DFT results

Calculations on W3Ge2Si4 in C2/m with PBE yield an a-axis length of 8.635 angstrom, a cell length b of 3.266 angstrom and a cell parameter along the c axis of 9.827 angstrom.
Calculations on the (10-11) surface of R8 Si in R-3 (5.8 Å film, hydrogen-capped) with PET-OMat-S (machine-learned potential) yield a surface energy referenced to the bulk and molecular H2 of 0.041 J/m2.
With PBE, we obtain for Li3ZnSn(11-20) surface in R3m (9.1 Å thick film) an E_surf of 0.62 J/m2.
With PBE, we obtain for ordered Ta0.5Nb0.5N in Pmm2 an E_form of -1.26 eV atom⁻¹.
With PBE, we obtain for a W_Zr center in ordered Hf0.5Zr0.5N in P-1 (substituted fraction x = 1/8) a substitution energy E_sub of 3.73 eV.
Calculations on a neutral H interstitial in α-SnO in P4/nmm (under -0.75% of biaxial strain in the (001) plane, 32-atom cell) with PBE+D3(BJ) yield a max. displacement of host atoms of 0.481 angstrom.
With r2SCAN, we obtain for Sn substituting for Bi in a sheet of Bi2Sb2S3Te3 (1 in 4) (remark: doubtful) a work function φ of 5.17 eV.
Calculations on Mg2Cd4Zn4TeS9 in R3m (well-separated dopants) with PBE (remark: doubtful: the cells may differ in a second way, such as a distortion that only some of them made, so their differences needn't come from the stated change) yield a calculated maximum gap around the Fermi energy of 0.958 eV and a calculated HOMO-LUMO gap of 0.958 eV.